First-principles data

According to HSE06+D3, ZnGaPS (R3m) has a formation energy from the elements of -0.7 eV per atom. At the r²SCAN level, L21 Co2VSi shows a modulus of rigidity (G) of 110 GPa and a Young modulus of 287 GPa. According to r²SCAN+rVV10, CdInAsS (R3m) has a calculated minimum direct energy gap of 0.53 eV. According to r²SCAN, a (1 0 1)-oriented surface of intermetallic ZrMnIr (Imma) has a surface formation energy of 2.2 J/m2. At the Boltzmann equation in r²SCAN level, double perovskite Ca3WO6 shows a wave-like tunneling fraction of the lattice thermal conductivity at 300 K from the Boltzmann transport equation with r2SCAN of 24.62 %, a ratio of κ_L in the most conductive direction to that in the least conductive at 300 K (Boltzmann transport, r²SCAN) of 1.10, a lattice thermal conductivity along the least conductive direction at 300 K (BTE, r2SCAN) of 2.48 W m-1 K-1, a mode-averaged phonon linewidth normalized by frequency at 300 K with the r2SCAN meta-GGA of 4.3 % and an average κ_L (r2SCAN, 300 K) of 2.61 W m-1 K-1. At the r²SCAN+rVV10 level, ordered SnTe0.875Se0.125 (R3m) shows a density of 6.34 g cm⁻³, an E_compound − E_competing phases of 10 meV atom⁻¹, a cohesive energy E_c of 3.30 eV per atom and an electronic density of states at the Fermi level N(E_F) of 0.00 per eV per atom. At the r²SCAN level, the iron carbide Fe7C3 (P6_3mc) shows a density of 7.77 g cm⁻³, an E_compound − E_competing phases of 200 meV atom⁻¹, a cohesive energy E_c of 5.35 eV per atom and an electronic density of states at the Fermi level N(E_F) of 0.46 per eV per atom. In the lab, it shows a density of 7.61 g/cm³ (hexagonal, 300 K). At the r²SCAN+rVV10 level, PmSe (Fm-3m) shows a modulus of rigidity (G) of 35 GPa and a Young modulus of 92 GPa. According to r²SCAN+rVV10, C2H5N3S2 (P2_1/c) has a density of 1.60 g cm⁻³, an E_compound − E_competing phases of 67 meV atom⁻¹ and a cohesive energy E_c of 4.14 eV per atom. At the perturbation theory for the dielectric response (r²SCAN) level, beta-GaS (P63/mmc) shows an optical dielectric constant entering the Fröhlich polaron model of 5.86. At the r²SCAN level, Hf2CdC (Cmcm) shows a calculated band gap of 0.0 eV. At the r²SCAN level, Nb2InC MAX phase (P63/mmc) shows a spin polarization of the current (negative for minority spin) of 0.00 %, a minimum directional plasma frequency of 3.04 eV, an ω_p (maximum over directions) of 4.66 eV, a ρλ product of 15.0 10⁻¹⁶ Ω m², a resistivity times electron mean free path along the axis where the product is smallest of 12.7 10⁻¹⁶ Ω m² and a ρ × λ (worst-case axis) of 23.7 10⁻¹⁶ Ω m². At the r²SCAN level, SrPd2Zn2 (I4/mmm) shows a density of 7.19 g cm⁻³, an E_compound − E_competing phases of 50 meV atom⁻¹, a cohesive energy E_c of 3.15 eV per atom and an electronic density of states at the Fermi level N(E_F) of 0.31 per eV per atom. According to r²SCAN+rVV10, a (2 1 1)-oriented surface of fluorite-type SrCl2 (Fm-3m) has a surface formation energy of 0.5 J/m2. At the GGA-PBEsol level, intermetallic YIn2Sn (P4/mmm) shows a calculated band gap of 0.0 eV. According to r²SCAN, with independent particles, MgCuSn (F-43m) has a film extinction coefficient at 193 nm of 1.84 and a Re(ñ) of the film at 193 nm of 0.72.